Calculated properties

Crystal, Space group, Theory, Remark, "Energy of mixing ΔE_mix (reference states: PbS and PbTe, both in space group Fm-3m) [meV/atom]"
Pb4TeS3, Pm-3m, DFT (LDA), doubtful: it includes the strain energy of another functional's geometry, 73.70
cubic Pb4Te3S, Pm-3m, DFT-PBEsol, doubtful: the cell and its end members may not have kept one structure, 58.81
Pb2TeS, P4/mmm, DFT-HSE06, doubtful: it includes the strain energy of another functional's geometry, 91.89